Simulation summary

LaOsSi (space group P4/nmm) by r2SCAN+rVV10 => ΔEf -0.69 eV per atom